DFT results

PBEsol0 gives ordered AlSb0.25As0.75 (P-43m) a calculated largest spacing between adjacent energy levels near the Fermi level of 1.963 eV and a calculated gap between the highest occupied and lowest unoccupied levels of 1.963 eV.

mBJ gives a potassium dopant on a sodium site in sodium hexafluoroarsenate(V) (R-3) (1 in 4) a calculated largest spacing between adjacent energy levels near the Fermi level of 8.276 eV and a calculated gap between the highest occupied and lowest unoccupied levels of 8.276 eV.

r2SCAN meta-GGA gives CdAl2SO3 (R-3m) a calculated largest spacing between adjacent energy levels near the Fermi level of 2.203 eV and a calculated gap between the highest occupied and lowest unoccupied levels of 2.203 eV.

HSE06 hybrid DFT gives an aluminum dopant on a titanium site in zinc metatitanate (Pna2_1) (1 in 8) a calculated largest spacing between adjacent energy levels near the Fermi level of 3.855 eV, a calculated gap between the highest occupied and lowest unoccupied levels of 0.420 eV, a total spin magnetic moment of the cell of 1 Bohr magnetons and a maximum local spin moment of 0.453 Bohr magnetons. When undoped ZnTiO3 (R-3) is measured, the band gap is 3.06 eV.

DFT (PBE) predicts that Sc2TaNbO8 (P2) has a calculated largest spacing between adjacent energy levels near the Fermi level of 3.641 eV and a calculated gap between the highest occupied and lowest unoccupied levels of 3.641 eV.

HSE06 hybrid DFT predicts that a neutral Sb vacancy in K2SbNbO6 (Pmm2) (40-atom cell) has a calculated largest spacing between adjacent energy levels near the Fermi level of 1.105 eV, a calculated gap between the highest occupied and lowest unoccupied levels of 0.101 eV, a total spin magnetic moment of the cell of 5 Bohr magnetons and a maximum local spin moment of 0.774 Bohr magnetons.

r2SCAN meta-GGA predicts that ordered ZnSe0.5Te0.5 (R3m) has a calculated largest spacing between adjacent energy levels near the Fermi level of 1.039 eV and a calculated gap between the highest occupied and lowest unoccupied levels of 1.039 eV. Experiment gives ZnSe0.5Te0.5 (alloy, F-43m) a band gap of 2.12 eV.

DFT (PBEsol) predicts that an aluminum dopant on a silicon site (site 1 of 2) in SnGeSi2O8 (Pm) (25% Al) has a calculated largest spacing between adjacent energy levels near the Fermi level of 2.327 eV and a calculated gap between the highest occupied and lowest unoccupied levels of 0.000 eV.

r2SCAN meta-GGA predicts that a zinc dopant on a gallium site in AlGa2As3 (Imm2) (1 in 10) has a calculated largest spacing between adjacent energy levels near the Fermi level of 1.212 eV and a calculated gap between the highest occupied and lowest unoccupied levels of 0.000 eV.

PW91 predicts that an arsenic dopant on a sulfur site in ordered ZnS0.5Se0.5 (Pmn2_1) (12.5% As) has a calculated largest spacing between adjacent energy levels near the Fermi level of 1.292 eV and a calculated gap between the highest occupied and lowest unoccupied levels of 0.000 eV.

PBEsol+D3(BJ) gives a silicon dopant on an antimony site in potassium tetraselenoantimonate (R3c) (1 in 4) a calculated largest spacing between adjacent energy levels near the Fermi level of 1.183 eV and a calculated gap between the highest occupied and lowest unoccupied levels of 0.000 eV.

B3LYP predicts that ScAlB2N4 (Pm) has a calculated largest spacing between adjacent energy levels near the Fermi level of 3.807 eV and a calculated gap between the highest occupied and lowest unoccupied levels of 3.807 eV.